Computed values

| crystal | case | functional | remark | result |
|---|---|---|---|---|
| elementary step Al(N(CH₃)₂)(Cp)* → Al(Cp)* + N(CH₃)₂* on the Al/Rh termination of RhAl(110) | - | optB88-vdW//rev-vdW-DF2 | this method puts whole depositions too far uphill | surface reaction energy ΔE, each adsorbate in its own cell 0.08 eV |
| low-density a-InGaZnO₄ (ρ = 4.75 g/cm³) | O atom (bonded to 2 In and 1 Zn at 1.94 to 2.11 Å), sample 3, generated by quenching, no defect introduced | LAK on r2SCAN geometries | such values missed their lab check; a learned potential made the glass; the sign means little, as η is near 1 | ¹⁷O quadrupolar coupling constant C_Q -4.80 MHz |